First-principles data

* clean monoclinic HfO2(001) surface, F atom (bonded to C, and to Hf of the surface; F-C 1.43 Å, F-surface Hf 2.43 Å) of intact adsorbed hexafluorobutadiene, surface coverage 0.95 nm⁻²: r2SCAN ΔSCF on r2SCAN+rVV10 geometries (remark: not checked against measurements; the surface is metastable, as it has a lower form; at best metastable, as a reacted form is lower; a bond of the surface opens) F 1s core-level binding energy shift ΔEB referenced to F in the 1.35 Å F–C bond of the free C4F6 molecule -0.81 eV, initial-state part of the F 1s shift (relative to F bonded to C in gaseous C4F6, 1.35 Å from its heavy neighbour) 1.03 eV, final-state (screening) part of the F 1s shift (relative to F bonded to C in gaseous C4F6, 1.35 Å from its heavy neighbour) -1.84 eV